Crystal & System & Functional & Remark & C_Q(⁷¹Ga) [MHz] & EFG asymmetry parameter η \\
\hline
low-density amorphous structure of InGaZnO$_{4}$ at 4.75 grams per cubic centimetre & Ga atom (with a share of the trapped electrons; neighbours O at 1.89, 1.90 and 2.03 Å; nearest metal In at 2.71 Å; 2.91 Å from the defect) at an O vacancy holding one H (charge -1; as H on metal; the missing O was bonded to 2 Ga and 1 Zn; nearest metals Zn at 1.7 Å, Ga at 1.7 Å, Ga at 2.9 Å, Ga at 3.5 Å and In at 3.8 Å) & HSE06 on r2SCAN geometries & such values missed their lab check; a learned potential made the glass; metals trap two of the electrons, and in HSE06 such forms are almost never as stable as charge +1; the sign means little, as η is near 1 & 18.6 & 0.95 \\